Calculated properties

According to r2SCAN+rVV10, Sr2GaSnP (strontium gallium tin phosphide) (P2_1/m, #11) has an average QTAIM atomic volume of Sr of 21.3 Å^3, an average QTAIM atomic volume of Ga of 24.8 Å^3, an average QTAIM atomic volume of Sn of 48.2 Å^3 and an average QTAIM atomic volume of P of 35.5 Å^3.
According to r2SCAN, CeYSeS (R3m, #160) has an average QTAIM atomic volume of Ce of 22.2 Å^3, an average QTAIM atomic volume of Y of 15.7 Å^3, an average QTAIM atomic volume of Se of 31.6 Å^3 and an average QTAIM atomic volume of S of 27.1 Å^3.
At the r2SCAN level, LaWBO6 (P2_1, #4) shows an average QTAIM atomic volume of La of 17.6 Å^3, an average QTAIM atomic volume of W of 10.4 Å^3, an average QTAIM atomic volume of B of 1.4 Å^3 and an average QTAIM atomic volume of O of 14.3 Å^3.
At the r2SCAN level, YIrB4 (yttrium iridium boride) (Pbam, #55) shows an average QTAIM atomic volume of Y of 12.4 Å^3, an average QTAIM atomic volume of Ir of 16.1 Å^3 and an average QTAIM atomic volume of B of 8.3 Å^3.